Simulation summary

According to r²SCAN+rVV10, an S atom (bonded to 2 H, and to Ge of the surface) of intact adsorbed H2S on Ge(100)-p(2×2) (clean, buckled dimers) (coverage 0.78 per nm²) has a min. S-H bond distance of 1.35 Å, a S-H bond length (max) of 1.36 Å, a S–Ge bond length to the surface of 2.54 Å and a height z (z = 0 at the top heavy atom of the adsorbate-free surface) of 1.6 Å.